Calculated properties

Eu₃GaO (No. 221) / r²SCAN+rVV10 / computed band gap: 0.00 eV